Computed values

According to MACE-MPA-0+D3(BJ) (machine-learned potential), Ba₂Sr₂HfSnS₈ (space group Pm) (remark: doubtful: the cell and its end members may not have kept one structure) has an energy of mixing from BaSrSnS4 and BaSrHfS4 in the P21/m structure of 2.361 meV/atom.